Computed values

| Crystal | Functional | Remark | Exchange rate per path for step descent at 25 °C [s⁻¹] | Exchange rate per path for step descent at 100 °C [s⁻¹] | Exchange rate per path for step descent at 250 °C [s⁻¹] | Exchange rate per path for step descent at 400 °C [s⁻¹] |
|---|---|---|---|---|---|---|
| a single Co adatom at a close-packed step of Cu(100) | transition-state theory on RPBE with r²SCAN+rVV10's prefactor | the same calculation in r2SCAN+rVV10 missed its lab check on barriers; the prefactor is assumed, and may be tenfold off | 58000 | 2.2e+06 | 1.3e+08 | 1.3e+09 |
| single Ir adatom at an In-substituted B-type step of Ir(111), with every second edge atom replaced by In | transition-state theory on r²SCAN+rVV10 | this method missed its lab check on barriers; the adatom is metastable, as it's lower once it enters or rearranges the surface; the added element's arrangement is assumed; the prefactor is assumed, and may be tenfold off | 5.4e+06 | 7.1e+07 | 1.4e+09 | 7e+09 |
| single Cu adatom at a densely packed step edge of Rh(100) | transition-state theory on PBEsol | the same calculation in r2SCAN+rVV10 missed its lab check on barriers; the prefactor is assumed, and may be tenfold off | 9e-13 | 7.9e-08 | 0.034 | 46 |